Crystal, Symmetry, Case, Theory, Result
Ga₄InP₅, No. 160, -, DFT-PBEsol, lowest optical phonon at the zone centre (negative if imaginary) 47.09 cm⁻¹
Rh₄YP₃, No. 123, at the lattice parameters of CaRh₄P₃, PBEsol+DMFT, largest lasting moment of a d shell in the paramagnet 0.000 μB; largest instantaneous moment of a d shell 1.201 μB; mass enhancement of the quasiparticles 1.081